Computed values

We ran r2SCAN+U on Ba2FePaO6 [Fm-3m] and found that its magnetization M is 0.00 μB per atom.
When Mn$_{2}$VO$_{3}$(PO$_{4}$) [Cm] is calculated with r2SCAN+U, the magnetization M is 0.91 μB per atom.
When K$_{2}$MnPdCl$_{6}$ [P4/m] is calculated with r2SCAN+U, the magnetization M is 0.00 μB per atom.
We ran DFT-PBE on LiBaBi [Pnma] and found that its magnetization M is 0.00 μB per atom.
We ran r2SCAN+U on VMo$_{3}$O$_{6}$ [R3] and found that its magnetization M is 0.10 μB per atom.
When BeP$_{2}$O$_{6}$ [P6$_{2}$22] is calculated with DFT-r2SCAN, the magnetization M is 0.00 μB per atom.
We ran r2SCAN+rVV10 on RaCrF$_{6}$ [R$\bar{3}$m] (remark: the magnetic order is undecided) and found that its magnetization M is 0.25 μB per atom.
We ran DFT-PBE on YTe [Cmcm] and found that its magnetization M is 0.00 μB per atom.
We ran r2SCAN+rVV10 on La$_{3}$CI$_{5}$ [P$\bar{1}$] and found that its magnetization M is 0.00 μB per atom.
We ran r2SCAN+rVV10 on tetragonal RbCrF$_{3}$ perovskite [I4/mcm] and found that its magnetization M is 0.00 μB per atom.
We ran DFT-r2SCAN on CsYMnSe3 [Cmcm] and found that its magnetization M is 0.00 μB per atom.
When Rb2PbCr2O8 [R-3m] is calculated with DFT-r2SCAN, the magnetization M is 0.00 μB per atom.
When Na2LiAuO2 [Ibam] is calculated with HSE06+D3, the magnetization M is 0.00 μB per atom.
When Sr$_{2}$RuSi [P4/nmm] is calculated with DFT-r2SCAN, the magnetization M is 0.00 μB per atom.
When InVO$_{3}$ [R3c] is calculated with r2SCAN+U, the magnetization M is 0.40 μB per atom.
When CsFeS$_{2}$ [Immm] is calculated with DFT-PBE, the magnetization M is 0.00 μB per atom.